Computed values

crystal  space group  case  functional  remark  result
rhombohedral LaAlO3  R-3c, no. 167  Ca_La–v_La  PBE0  the host may rearrange around Ca_La–v_La(0)  binding energy for (Ca_La–v_La)[0] formed from Ca_La[0] + v_La[0] (energy released on pairing) 1.27 eV
Ba1 F4 Mn1  Cmc21, no. 36  v_Ba[0], Ba-rich growth conditions  r2SCAN+U  -  defect formation enthalpy ΔH_f 8.3 eV
Ga1 O4 V1  C2/m, no. 12  Va_V  r2SCAN with HSE06 band edges  -  (3+/2+) defect level above the top of the valence band 0.51 eV; (3+/2+) defect level below the bottom of the conduction band 3.20 eV; (0/−) defect level above the top of the valence band 1.68 eV; (0/−) defect level below the bottom of the conduction band 2.03 eV; (4−/5−) defect level above the top of the valence band 2.65 eV; (4−/5−) defect level below the bottom of the conduction band 1.06 eV
Cu2HgIn2S5  Cm  F on S's site, site 2a at 0.29 0 0.53, in the growth that favours it most  r2SCAN with HSE06 band edges  -  defect formation energy E^f for a mid-gap Fermi level 1.07 eV
wolframite-type InVO4 (11-1)  P2/c, no. 13  terminated by 2 O over O, from the bulk band edges  DFT-r2SCAN  -  ionization potential (IP) 7.5 eV
Ag2 Mg10 Y1 (010)  Fmmm, no. 69  terminated by 2 Ag over 2 Mg and, on the other side, terminated by 2 Mg over 2 Mg and YMg2  DFT-r2SCAN  -  averaged surface energy E_surf 0.97 J/m2; average tensile surface stress (τ_11 + τ_22)/2 -0.1 N/m
α-quartz-type GaAsO4  P3121, no. 152  O_i  r2SCAN with HSE06 band edges  further charges may be stable  N_unpaired (q = +3) 1; N_unpaired (q = +2) 2; N_unpaired (q = 0) 0.00; N_unpaired (q = -1) 1; N_unpaired (q = -2) 0.00
Al2 Co1 Ni1 (001)  P4/mmm, no. 123  terminated by half a layer of Ni over Al  DFT-r2SCAN  -  sphere-integrated magnetisation of the outermost cobalt atoms 0.79 Bohr magnetons